Within LDA, indium monoselenide (Pnnm, orthorhombic) (remark: doubtful: it includes the strain energy of another functional's geometry) is found to have a ΔEf of -0.47 eV/atom. As measured, InSe (phase not stated) has a formation enthalpy of -118 kJ/mol, or -0.6115 eV/atom (298.15 K).